DFT results

When Cr₄N in Cmmm is calculated with HSE06 (remark: doubtful: it relaxed to a cell whose proportions differ from the given one's by over 8%), the calculated band gap Eg is 0.0 eV. We ran SCAN on Mg3Hf2ZrO9 in Cmmm and found that its calculated band gap Eg is 1.5 eV. When Zn₇MgS₇Se in P3m1 is calculated with HSE06, the calculated band gap Eg is 2.9 eV. When BiIn in P4/nmm (+2.25% shear, axes [100] and [001]) is calculated with HSE06, the calculated band gap Eg is 0.0 eV. When GaInSc₂O₆ in P3̄m1 (at 1.5 gigapascals) is calculated with LDA, the calculated band gap Eg is 2.2 eV. We ran SOGGA11-X on BeO in P42/mnm and found that its calculated band gap Eg is 11.5 eV. As measured, BeO (P63mc) has a band gap of 10.6 eV. We ran HSE06 on tetragonal SiS₂ (under uniaxial strain of -0.5% in the [100] direction) and found that its calculated band gap Eg is 4.2 eV. We ran HSE06 on SrGeTeO₆ in P312 (in the unit cell of SrSnTeO₆) and found that its calculated band gap Eg is 4.0 eV. We ran MVS on ordered Si₀.₅Ge₀.₅ in P6₃mc and found that its calculated band gap Eg is 1.0 eV. As measured, Si0.5Ge0.5 (alloy, amorphous) has an optical gap of 1.45 eV (film, hydrogenated a-Si,Ge:H, about 50 at.% Ge, glow discharge, Tauc plot). We ran LDA on AlGa₂SbTe₃ in Cm and found that its calculated band gap Eg is 0.0 eV. We ran PBE0 on CuAgRb₂Te₂ in P6̄m2 and found that its calculated band gap Eg is 2.0 eV. We ran HSE06 on Mo₂WNbTa₂ in Cmmm and found that its calculated band gap Eg is 0.0 eV. We ran GW (G0W0 from r2SCAN) on Ba2CdO3 in Immm and found that its calculated band gap Eg is 3.0 eV. We ran GW (G0W0 from r2SCAN) on NaBrF₂ in P6₃/mmc (at 16 gigapascals) and found that its calculated band gap Eg is 4.3 eV. We ran LDA on CsBrCl2 in R-3m and found that its calculated band gap Eg is 2.2 eV. When Bi₂YLa in R3̄m (biaxially strained by +1% in the (101̄0) plane, cell otherwise fixed) is calculated with mBEEF, the calculated band gap Eg is 0.0 eV. We ran DSH on Zn₄MgS₃Se₂ in R3m and found that its calculated band gap Eg is 3.3 eV. We ran LDA on FeNiP in P-62m and found that its calculated band gap Eg is 0.0 eV. We ran HISS on NiAs-type TiSe in P6₃/mmc (-2% (112̄0) biaxial strain) and found that its calculated band gap Eg is 0.0 eV. We ran optB88-vdW on Al₃Pt₄La in R3̄m and found that its calculated band gap Eg is 0.0 eV. We ran DD-RSH-CAM on La₂MgO₄ in Imma and found that its calculated band gap Eg is 5.7 eV. We ran HSE06 on Sr2Ag2AsPO8 in Amm2 and found that its calculated band gap Eg is 3.4 eV. We ran HSE06 on L1₂-ordered AgPt₃ (under uniaxial strain of +2% in the [110] direction) and found that its calculated band gap Eg is 0.0 eV. When ordered AgBr₀.₅Cl₁.₅ in Pm is calculated with HSE06+D3(BJ), the calculated band gap Eg is 0.0 eV.